DFT results

Ca$_{2}$Pd$_{3}$Ag (space group R-3m, no. 166) / PET-OMat-S (machine-learned potential) / shear modulus (Hill average) 34.82 GPa / Young's modulus (Hill average) 91.73 GPa / elastic constant C11 136.0 GPa / elastic constant C12 57.74 GPa / elastic constant C13 54.99 GPa / elastic constant C33 146.1 GPa